When the reactant adduct in the vapor-phase ligand-exchange step MoI<sub>4</sub> + BCl<sub>3</sub> → MoClI<sub>3</sub> + BCl<sub>2</sub>I (triplet) is calculated with ωB97X-D3(BJ), the d(B–I) for the bond formed by the reaction is 3.64 Å and the B–I Mayer BO (bond made in the reaction) is 0.03.